* amorphous Al2O3 with 7.2 OH groups/nm², surface Al atom (bonded to 4 O; 3.0 Å below the adsorbate-free surface's top heavy atom) beside reacted Hf(NEtMe)4 (turned into C12H33HfN4 (with H from the slab, on O)), adsorbed at a surface density of 0.45 × 10¹⁴ per cm²: r²SCAN+rVV10 (remark: one small patch, and a learned potential made the glass; the surface is metastable, as it has a lower form; other products may be lower) shortest bond length Al-O 1.74 Å, longest bond length Al-O 1.81 Å